We ran PBEsol on Ag1 Li2 Na1 O4 Zr1 (Cm) and found that its volume is 12.1 Å³/atom.
We ran HSE06 on fluorite-type PtSn2 (Fm-3m) and found that its calculated band gap is 0.00 eV.
We ran r2SCAN+rVV10 on Al2 Ga2 Se3 Te3 (Cm) and found that its hole mass (harmonic mean over directions) is 0.560 m_e, its shear modulus (Hill average) is 21.28 GPa, its Young's modulus (Hill average) is 52.82 GPa and its Poisson's ratio (Hill average) is 0.241.
When the Ti-W compound Ti4W (R-3m) is calculated with r²SCAN, the density is 7.451 g/cm³, the mean distance to the nearest neighbour is 2.626 Å, the lattice constant a is 4.582 Å, the lattice constant c is 13.80 Å and the mean distance from the Ti site to its 14 nearest neighbours is 2.980 Å.